Calculated properties

| Formula | Space group | System | Method | Result |
|---|---|---|---|---|
| CdZn5O6 | Cm | -2% uniaxial strain along [100] | PBE | lattice parameter a 12.04 Å; cell length b 3.353 Å; c-axis length 8.004 Å; mass per unit volume 5.683 g/cm^3; ⟨d_NN⟩ 2.012 Å; minimum distance from O to its nearest neighbors 1.971 Å |
| RuCo2NiSi8 | C2/m, no. 12 | - | PBE | lattice parameter a 12.86 Å; cell length b 3.823 Å; c-axis length 6.683 Å; mass per unit volume 5.152 g/cm^3; ⟨d_NN⟩ 2.325 Å; lattice angle β of the conventional cell 99.72 ° |